Q: What does DD-PBE0 on HSE06 geometries give for a pair made of Si-site Sn and a native O interstitial in low quartz (silicon dioxide) (charge +2, spin 1, about C1 symmetry, nucleus: O with 1 O at 1.22 Å and 1 Si at 1.92 Å, 1.22 Å from the atom with the most spin)?
A: The ¹⁷O A<sub>iso</sub> is -54.3 MHz, the axial component of the ¹⁷O hyperfine tensor, (A∥ − A<sub>iso</sub>)/2 is 34.0 MHz, the nuclear quadrupole coupling constant of ¹⁷O is -10.4 MHz and the spin density integrated over the atom's Voronoi cell is 0.700 electrons.